Calculated properties

r2SCAN predicts that LaNb7O12 in P21/c has a Pugh's ductility index (B/G) of 1.89, a speed of sound (longitudinal) of 6.87 km s⁻¹, a transverse acoustic velocity of 3.83 km s⁻¹, a mean sound velocity vm of 4.26 km s⁻¹, a θ_Debye of 547 K and a minimum lattice thermal conductivity of 1.5 W m⁻¹ K⁻¹.
r2SCAN predicts that MoPt9Al2 in P4/mmm (remark: metallic, and in good metals electrons carry most of the heat) has a Pugh's ductility index (B/G) of 2.61, a speed of sound (longitudinal) of 4.66 km s⁻¹, a transverse acoustic velocity of 2.35 km s⁻¹, a mean sound velocity vm of 2.63 km s⁻¹, a θ_Debye of 318 K and a minimum lattice thermal conductivity of 0.86 W m⁻¹ K⁻¹.
r2SCAN gives bixbyite-type thallium sesquioxide a Pugh's ductility index (B/G) of 3.80, a speed of sound (longitudinal) of 4.14 km s⁻¹, a transverse acoustic velocity of 1.83 km s⁻¹, a mean sound velocity vm of 2.06 km s⁻¹, a θ_Debye of 249 K and a minimum lattice thermal conductivity of 0.72 W m⁻¹ K⁻¹.
r2SCAN predicts that CaPt4In in F-43m (remark: metallic, and in good metals electrons carry most of the heat) has a Pugh's ductility index (B/G) of 3.05, a speed of sound (longitudinal) of 4.00 km s⁻¹, a transverse acoustic velocity of 1.91 km s⁻¹, a mean sound velocity vm of 2.15 km s⁻¹, a θ_Debye of 243 K and a minimum lattice thermal conductivity of 0.63 W m⁻¹ K⁻¹.